First-principles data

r2SCAN+rVV10 predicts that Br6CsLiTc (#149) has an average Cs Bader charge of 0.88 e, an average Li Bader charge of 0.91 e, an average Tc Bader charge of 1.45 e and an average Br Bader charge of -0.54 e.
DFT-r2SCAN predicts that AlMnMoRu (#216) has an average Mo Bader charge of 0.26 e, an average Mn Bader charge of 0.12 e, an average Ru Bader charge of -1.86 e and an average Al Bader charge of 1.49 e.
r2SCAN+U+rVV10 predicts that AsCl6Cu2 (#15) has an average Cu Bader charge of 0.81 e, an average As Bader charge of 1.36 e and an average Cl Bader charge of -0.50 e.
DFT-r2SCAN predicts that La3PdSi2 (#62) has an average La Bader charge of 1.35 e, an average Pd Bader charge of -1.10 e and an average Si Bader charge of -1.47 e.